DFT results

When LiBaMgRuSi [P4/nmm] is calculated with r2SCAN meta-GGA, the bulk modulus B_0 is 41 GPa.

We ran r2SCAN meta-GGA on Y₈Al₃AsO₁₉ [P2₁] and found that its bulk modulus B_0 is 144 GPa.

When V₃Tc₂ [I4/mmm] is calculated with r2SCAN meta-GGA, the bulk modulus B_0 is 257 GPa.

When La₂TeO₆ [P321] is calculated with r2SCAN meta-GGA, the bulk modulus B_0 is 80 GPa.